According to B2GP-PLYP-D3(BJ)//ωB97X-D3(BJ), the gas-phase ion-pair formation e⁻ + InMeI2 → InMeI⁺ + I⁻ + e⁻ (remark: not checked against measurements) has a thermochemical reaction threshold ΔE(0 K) of 6.56 eV.
At the CCSD(T)//ωB97X-D3(BJ) level, the dissociative attachment of a free electron to Re(O)H (gas phase, products ReO⁻ and H) (remark: not checked against measurements; some of this molecule's thresholds have a large triples correction; a ground state's spin is unsure) shows a thermochemical reaction threshold ΔE(0 K) of 1.66 eV.